DD-r2SCAN predicts that a Si-for-Zr substitution (SiZr) in monoclinic zirconium(IV) oxide in P21/c, monoclinic (total magnetization (μB): 0 for q = 0, 1 for q = -1, metastable minimum for q = -1) (remark: the host also self-traps holes; such values missed their lab check) has an emission width at 0 K (hole capture at charge -1) of 0.55 eV.
PBEsol ΔSCF on r2SCAN+rVV10 geometries gives a surface Si atom (bonded to 4 Ni and Si, and to Si of the adsorbate; 0.1 Å above the adsorbate-free surface's top heavy atom) beside reacted SiF4 (split into F3Si (on Si) and F (on Si)) on bare Pnma-NiSi(010) (shortest cell edge along b) (adsorbate coverage of 0.89 per nm²) (remark: its lab check passed, but had no case like this; the thin slab distorts; the surface is metastable, as it has a lower form; other products may be lower) a core-level Si 2p3/2 binding energy (from the Fermi level, calibrated to one measured line) of 99.28 eV and a core-level Si 2p3/2 binding-energy shift (relative to the substrate's own line) of -0.48 eV.
rev-vdW-DF2 predicts that the surface reaction Si2H6(ads) + Cl(ads) → SiH3SiH2(ads) + HCl(ads) on Rh(111) bearing 4.0 preadsorbed Cl per nm² (1.01 nm² of surface per periodic cell) (remark: not checked against measurements; it may split as it lands; an adsorbed state may be short-lived; a bond is so stretched that an adsorbate may be little more than its pieces) has a reaction energy (each species adsorbed separately) of -2.22 eV.
HSE06 (partly with r2SCAN force constants) + T-matrix and Boltzmann transport predicts that S on C's site in C in Fd-3m (charge +1, 1 unpaired electron, no free-carrier scattering, 1e20 defects/cm³) (remark: the same calculation in r2SCAN missed its lab check on dopants that give free carriers; leaves out scattering by the defect's spin or reorientation; from a small supercell, whose images affect the defect strongly; the force constants are rough) has a lattice thermal conductivity at 300 K (free paths limited by boundaries to 20 nm) of 60.3 W/(m K), a lattice thermal conductivity at 300 K (free paths limited by boundaries to 100 nm) of 152 W/(m K) and a lattice thermal conductivity at 300 K (free paths limited by boundaries to 1000 nm) of 300 W/(m K).
r2SCAN ΔSCF on HSE06 geometries predicts that an Al atom (bonded to 3 O at 1.81 to 1.85 Å and 1 As at 2.43 Å; 1.1 Å into the amorphous Al2O3 from the interface) in a stack of Al2O3 film on the As-terminated In0.5Ga0.5As(001) substrate (remark: atoms' shifts narrowly missed their lab check; one small model of the interface; the alloy is an ordered stand-in; the frozen core made Al's shifts 12% off in test molecules) has a core-level Al 2p binding-energy shift (relative to the mean line inside the amorphous Al2O3) of -1.23 eV.
HISS + transition-state theory with r2SCAN prefactors gives an O vacancy holding one H in amorphous In-Zn oxide (In:Zn = 5:1) (mean over sites) (remark: a learned potential made the glass; not checked against measurements; in r2SCAN it would probably ionise first at some sites) a log10 of the lowest-barrier hop's rate per second (charge +1, from H on metal to a hydroxyl, at 100 °C) of -4.5, a log10 of the lowest-barrier hop's rate per second (charge +1, from H on metal to a hydroxyl, at 250 °C) of 0.5 and a log10 of the lowest-barrier hop's rate per second (charge +1, from H on metal to a hydroxyl, at 400 °C) of 3.4.
binary-encounter-Bethe (BEB) theory on Hartree-Fock orbitals with an ωB97M-V threshold gives gaseous AsFCl (name: chlorofluoroarsenic) (remark: not checked against measurements) a total electron-impact ionization cross section at 70 eV of 7.22 Å², a total electron-impact ionization cross section at 100 eV of 7.06 Å², a total electron-impact ionization cross section at 200 eV of 5.66 Å², a total electron-impact ionization cross section at 500 eV of 3.36 Å² and a total electron-impact ionization cross section at 1000 eV of 2.04 Å².
ωB97M-V/SMD//B3LYP-D4 gives the first saddle point on the pathway for aqueous-phase Si–N cleavage by HF in a Si(NHSiH3)3–NH2 cluster representing silicon nitride (3 further explicit waters, etchant at 1 mol/L, associative path; at this point: Si-F forms) a Si-N Wiberg bond order (bond to the leaving group) of 0.55, an intrinsic atomic orbital charge on the central Si of 1.75 e, an intrinsic atomic orbital charge on the leaving N of -0.78 e and a Si-F Wiberg bond order (forming bond) of 0.16.
transition-state theory on r2SCAN+rVV10 predicts that the reaction Si-O + H2 → Si-H + H-O of one molecule with one Si-O bond in Si32P4O74 model of phosphosilicate glass with one phosphorus atom per eight silicon atoms (one representative site, d(Si–O) = 1.62 Å, ∠Si–O–Si = 137°, attacked Si bound to 4 O, leaving O to 2 Si) (remark: not checked against measurements; the glass is a bond-switching model; no tunnelling or back reaction) has a log10 of the prefactor in s⁻¹ (including the zero-point term, 900 °C) of 11.5.
scalar-relativistic r2SCAN predicts that the S + Lu system (two neutral atoms in free space) (lowest-energy state found, ratio of the interatomic potential to the unscreened nuclear repulsion) (remark: not checked against measurements) has a screening function (1.2 Å apart) of 0.00359, a screening function (1.3 Å apart) of 0.00249, a screening function (1.4 Å apart) of 0.00166, a screening function (1.5 Å apart) of 0.00102, a screening function (1.6 Å apart) of 0.000505 and a screening function (1.8 Å apart) of -0.000190.
RPBE ΔSCF on r2SCAN+rVV10 geometries predicts that a C atom (in C4H12N2Si; bonded to 3 H and N; C-N 1.48 Å; one of 2 alike) of reacted SiH2(NMe2)2 (split into C4H12N2Si (on O and Ru) and 2 × H (on Ru)) on Ru(0001), with a quarter layer of O in hcp hollows (2×2) (coverage 0.99 per nm²) (remark: not checked against measurements; other products may be lower) has a core-level C 1s binding-energy shift (relative to C bonded to 3 H and N in gaseous SiH2(NMe2)2, after adding the adsorbate-free surface's work function) of -1.01 eV.
CCSD(T)//ωB97X-D3(BJ) predicts that the electron-impact fragmentation of SF2Cl gas into the cation SFCl⁺ and the atomic anion F⁻ (remark: not checked against measurements) has a thermochemical threshold energy at 0 K of 8.37 eV.
PBE0-D3(BJ)//ωB97X-D3(BJ) gives the gas-phase silylation TiBr4 + SiH2Cl2 → Ti(SiHCl2)Br3 + HBr (remark: not checked against measurements) an activation enthalpy at 298 K (from separated reactants, singlet path) of 170.9 kJ/mol.
PBE0-D3(BJ)/SMD//B3LYP-D4 gives the aqueous cleavage of the Si-C bond of Si(OSiH3)3-CH3 (a cluster model of a low-k organosilicate) by HF2⁻ (3 further explicit waters, etchant at 1 mol/L, associative path) (remark: this method missed its lab check) a Gibbs energy of the reactant complex relative to the separated reactants (25 °C) of 33.1 kJ/mol, a Gibbs energy of the first transition state relative to the separated reactants (Si-F forms, 25 °C) of 70.9 kJ/mol, a Gibbs energy of the intermediate relative to the separated reactants (adduct, 25 °C) of 60.7 kJ/mol, a Gibbs energy of the second transition state relative to the separated reactants (Si-C breaks and H transfer, 25 °C) of 167.3 kJ/mol and a Gibbs energy of the product complex relative to the separated reactants (25 °C) of -66.2 kJ/mol.
ωB97M-V//r2SCAN+rVV10 predicts that the etch step (*Si)2GeF2 + F2(g) → (*Si)GeF3 + *SiF (F2 breaking the Ge-Si back bond; once the site has reacted with 1 F2; Ge in place of the reacting Si atom) on F-terminated Si(100)-(2×1), one F per dimer atom (simulation cell with a 1.18 nm² cross-section parallel to the surface) (remark: not checked against measurements; a ligand bridges two atoms, which the equation doesn't show; other bonds change too) has a reaction energy (from the separated reactants to the product) of -5.96 eV.
r2SCAN on HSE06 geometries predicts that a Ga-for-Si substitution (GaSi) in beta-trisilicon tetranitride in P63/m, hexagonal (charge 0, spin 1/2, about Cs symmetry, nucleus: Si with 4 N at 1.72 to 1.77 Å, 1.77 Å from the atom with the most spin, mean of 2 alike) (remark: the isotropic part lacks core polarization) has an isotropic ²⁹Si hyperfine coupling a of 23.8 MHz and an axial ²⁹Si hyperfine coupling b (A∥ = a + 2b) of 0.22 MHz.
r2SCAN+rVV10 predicts that a gain peak (mostly the C-H stretch of CH3 bonded to N; the highest in wavenumber of 3 such) in the infrared difference spectrum (after less before, reacting groups only, field normal to the surface, 20 cm-1 line width) of the step SiMe3(NMe2) → SiMe3* + NMe2* on adsorbate-free α-Al2O3(0001) (cell covering 1.4 square nanometres) (remark: not checked against measurements; the product may have lower forms) has an infrared intensity gained (per cell, as that of one line of the same height) of 13 km/mol.
r2SCAN ΔSCF on r2SCAN+rVV10 geometries gives a C atom (bonded to H and 2 C; one of 3 alike) of intact adsorbed pyridine on amorphous InGaZnO4 surface with OH at an areal density of 6.9 nm⁻² (adsorbate coverage of 0.86 per nm²) (remark: not checked against measurements; one small patch, and a learned potential made the glass; the surface is metastable, as it has a lower form; a bond of the surface opens) a core-level C 1s binding-energy shift (relative to C bonded to H and 2 C in gaseous pyridine, 1.39 and 1.39 Å from its heavy neighbours) of -0.47 eV, an initial-state part of the C 1s shift (relative to C bonded to H and 2 C in gaseous pyridine, 1.39 and 1.39 Å from its heavy neighbours) of 0.62 eV and a final-state (screening) part of the C 1s shift (relative to C bonded to H and 2 C in gaseous pyridine, 1.39 and 1.39 Å from its heavy neighbours) of -1.09 eV.
transition-state theory on PBE0-D3(BJ) gives the gas-phase reaction BCl2(NEtMe) → BHCl2 + MeN=CHMe (remark: not checked against measurements) a log10 of the high-pressure rate constant in s⁻¹ (200 °C) of -13.3, a log10 of the high-pressure rate constant in s⁻¹ (300 °C) of -8.7 and a log10 of the high-pressure rate constant in s⁻¹ (400 °C) of -5.4.
DFT-r2SCAN gives hexagonal ZnO (P63mc) with Nb substituting for 2.78% of the Zn atoms (1.2×10²¹ cm⁻³) (periodic array of neutral dopants, at the undoped r2SCAN lattice, site symmetry m, no spin-orbit coupling) (remark: the same calculation in HSE06 missed its lab check; another form is close in energy, and other methods may prefer it; the mass is rough, as the band is strongly mixed; dopant states pin the Fermi level, so the carrier count is an estimate) an optical effective mass of the electrons of 0.587 m_e and a unscreened plasma energy of 1.89 eV.
DFT-r2SCAN gives interstitial F diffusion in zircon (ZrSiO4) (path: the lowest for long-range travel along one line, charge -1) (remark: a rival form or path lies close; not checked against measurements) a migration barrier at a hydrostatic volume change of -1.5% of 0.129 eV, a migration barrier at a hydrostatic volume change of +1.5% of 0.140 eV, a migration barrier at -2% biaxial strain in the (001) plane of 0.046 eV, a migration barrier at +2% biaxial strain in the (001) plane of 0.242 eV, a migration barrier at -1% strain under uniaxial stress along [100] in the most favourable orientation of 0.106 eV and a migration barrier at +1% strain under uniaxial stress along [100] in the most favourable orientation of 0.154 eV.
r2SCAN+rVV10 gives the reaction Hf(NEtMe)4 → Hf(NEtMe)3* + NEtMe* (Hf(NEtMe)4 = tetrakis(ethylmethylamido)hafnium) at a full inhibitor layer of pyridine (bound by pyridine → C5H4N* + ½ H2; 4.7 per nm²) on bare W(110) (1.48 nm² cell) (remark: not checked against measurements; from a constrained structure, not a true saddle; the inhibitors move aside, over an unknown barrier) a transition-state energy (relative to the separated reactants) of 4.52 eV, an activation barrier (from the adsorbed state) of 5.26 eV and a shift of the transition-state energy by the inhibitor (inhibited less uninhibited surface, each at its best site) of 7.79 eV.
ωB97M-V/C-PCM//B3LYP-D4 gives Si(CH3)2(OH)–OSiH3 + OH⁻(aq) (Si–O cleavage, low-k SiCOH cluster model) (associative pathway, 3 additional explicit waters, etchant concentration 1 mol/L) (remark: this method missed its lab check) a Gibbs energy of the reactant complex relative to the separated reactants (25 °C) of -4.3 kJ/mol, a Gibbs energy of the first transition state relative to the separated reactants (Si-O forms, 25 °C) of 57.2 kJ/mol, a Gibbs energy of the intermediate relative to the separated reactants (adduct, 25 °C) of 43.9 kJ/mol, a Gibbs energy of the second transition state relative to the separated reactants (Si-O breaks, 25 °C) of 51.0 kJ/mol and a Gibbs energy of the product complex relative to the separated reactants (25 °C) of -7.9 kJ/mol.
r2SCAN with spin–orbit coupling gives SrNbO3 in Pnma, orthorhombic (r²SCAN geometry, a < c < b setting) a mean Fermi velocity of 6.52 ×10⁵ m/s.
RPBE on r2SCAN geometries predicts that Bi on Ta's site in amorphous TaN (mean over sites) (remark: not checked against measurements; a learned potential made the glass; some hops end in hardly any well; only 1 site gave a value; sites were chosen for an easy hop of the host's atom) has a barrier to hop into a neighbouring Ta vacancy of 0.34 eV.
rev-vdW-DF2 predicts that BO* on Co/Si-terminated CoSi(100) has a shortest bond from adsorbate B to surface Co of 1.82 Å, a shortest bond from adsorbate B to surface Si of 2.17 Å, a shortest bond from adsorbate O to surface Si of 1.88 Å and a B-O bond length within the adsorbate of 1.30 Å.
PBE0-D3(BJ)//ωB97X-D3(BJ) predicts that the gas-phase reaction between OsO4 and Si2H6 yielding the addition product OsO2(SiH3O)2 (remark: not checked against measurements) has an activation enthalpy at 298 K (from separated reactants, singlet path) of 60.8 kJ/mol.
rev-vdW-DF2 predicts that CH3N(CH3)CH2C(CH3)O on Ni-terminated delta-Ni2Si(100) (axes b < a < c) (remark: this method missed its lab check) has an adsorption energy (negative if bound) of -2.02 eV and a formation energy (against CH4(g), H2O(g), NH3(g) and H2(g)) of 3.40 eV.
DFT-PBEsol predicts that interstitial O at the asymmetric 48.9° Σ51 (1 -4 0)/(-10 -2 7) grain boundary in bcc Mo (site 63 of 121, sorted from most to least stable with an ML potential, 0.81 solute atoms nm⁻²) (remark: not checked against measurements) has a segregation energy from its most stable site in bulk Mo (negative if bound) of -1.64 eV.
r2SCAN+rVV10 predicts that SiH2(NHtBu)2 adsorbed on amorphous SiO2 with 4.1 OH per nm² (non-dissociative adsorption, θ = 0.69 nm⁻²) (remark: one small patch, and a learned potential made the glass; the surface is metastable, as it has a lower form) has a net Bader charge on the adsorbate of 0.11 e and a vacuum level shift on adsorption of -0.15 eV.
ωB97M-V//ωB97X-D3(BJ) predicts that the gas-phase dissociative ionization e⁻ + WCpH2 → WH2⁺ (rearranged) + Cp + 2 e⁻ (remark: not checked against measurements; a ground state's spin is unsure) has a thermochemical threshold energy at 0 K of 12.64 eV.
PBE0-D3(BJ)//ωB97X-D3(BJ) predicts that the post-reaction complex of the ligand exchange TaBr5 + Zn(C2H5)2 → Ta(C2H5)Br4 + Zn(C2H5)Br in the gas phase (singlet state) (remark: not checked against measurements) has an enthalpy at 298 K relative to the separated reactants of -115.1 kJ/mol.